DFT results

Calculations on Hg2SiO4 (space group P42/n) with HSE06 yield a heat of formation of -1.4 eV/atom.
Calculations on CuFeO(AsO₄) (space group C2/c) with HSE06 yield a calculated direct band gap of 3.24 eV and a ρ_calc of 4.79 g/cc.